First-principles data

1. clean MgO(100) after replacing O with 2 F at 11.4 nm⁻², recoil ejection of Mg from the surface, single trajectory, Mg bonded to 5 F atoms of the slab and 0.45 Å lower than the highest atom, given 15.9 eV of kinetic energy along the outward normal, 1.41 nm² supercell, T = 0 K: r2SCAN molecular dynamics outward normal displacement of Mg at t = 44.31 fs 3.56 angstrom, outward normal displacement of Mg at t = 53.59 fs 4.01 angstrom, outward normal displacement of Mg at t = 66.15 fs 4.54 angstrom, outward normal displacement of Mg at t = 80.01 fs 5.06 angstrom, outward normal displacement of Mg at t = 92.56 fs 5.50 angstrom